Calculated properties

| formula | space group | system | theory | remark | result |
|---|---|---|---|---|---|
| initially clean m-HfO₂(1̄11) with an adsorbed HBr density of 5.3 × 10¹⁴ cm⁻² | - | A = 1.31 nm² per surface cell | HSE06//r2SCAN+rVV10 | a rebuilt layer, which a real surface needn't reach | E_vac(modified) − E_vac(unmodified), each relative to the potential deep in the slab 0.97 eV |
| O vacancy near the amorphous Y₂O₃/amorphous SiO₂ interface | - | 0.2 Å from interface 1 in a-SiO₂, coordinated by 2 Si and 1 Y, EF at the a-Y₂O₃ VBM, chemical potential referenced to O₂ molecules | HISS | one site in one model; not checked against measurements | E_f (q = +1) 4.78 eV; E_f (q = 0) 5.80 eV |
| CH3CCHCCH2 adsorbed on Al/Cu-terminated θ-CuAl2(101) | - | - | rev-vdW-DF2 | this method missed its lab check | formation energy referenced to gas-phase CH₄ and H₂ 5.23 eV |
| Hf-doped Σ13 (431)[1̄11] symmetric tilt grain boundary in bcc Mo | - | Γ = 1/1.01 atoms/nm² | RPBE | the same calculation in r2SCAN missed its lab check | segregation energy at the most stable site, relative to a substitutional site in bulk Mo (negative = favorable segregation) -0.71 eV |
| rhombohedral LAO | R3̄c | Cr_Al, net spin moment: 1 μB for charge +2, 2 μB for charge +1 | DD-r2SCAN | - | E(2+/+) - E_VBM 0.58 eV; E_CBM - E(2+/+) 5.67 eV |
| interstitial O near the interfaces of the HfO₂/SiO₂ stack on Si(110) | - | 2.3 Å into the amorphous HfO2 from interface 3, the second interface of SiO2 with HfO2, bonded to 3 Hf + 1 O at charge 0, bonded to 2 Hf at charge -2 | hybrid DFT (HSE06) | one site in one model | net spin magnetic moment in charge state -2 0.00 μ_B; nearest-neighbour distance of the O atom (O–Hf), q = -2 1.905 angstrom; Q(O) from IAO analysis, charge state -2 -0.73 e |
| reaction NiCp(NO)* → Ni(Cp)* + NO* on Ni-terminated δ-Ni2Si(100) (axes b < a < c) | - | - | harmonic transition-state theory on optB88-vdW//rev-vdW-DF2 | the same calculation in rev-vdW-DF2 missed its lab check on barriers; an adsorbate's ring lies on the surface, and has nearly left its metal | decadic logarithm of the forward rate coefficient in s⁻¹ at 200 °C 7.7; decadic logarithm of the forward rate coefficient in s⁻¹ at 300 °C 8.8; decadic logarithm of the forward rate coefficient in s⁻¹ at 400 °C 9.6 |
| gaseous SiH(NH2)3 | - | name: triaminosilane | G0W0@ωB97X-D3(BJ)//ωB97X-D3(BJ) | - | negative of the energy of occupied level 1 relative to vacuum, counted from the highest, degenerate levels grouped 9.5 eV; negative of the energy of occupied level 2 relative to vacuum, counted from the highest, degenerate levels grouped 9.9 eV; negative of the energy of occupied level 3 relative to vacuum, counted from the highest, degenerate levels grouped 10.7 eV; negative of the energy of occupied level 4 relative to vacuum, counted from the highest, degenerate levels grouped 12.6 eV; negative of the energy of occupied level 5 relative to vacuum, counted from the highest, degenerate levels grouped 13.9 eV; negative of the energy of occupied level 6 relative to vacuum, counted from the highest, degenerate levels grouped 14.4 eV |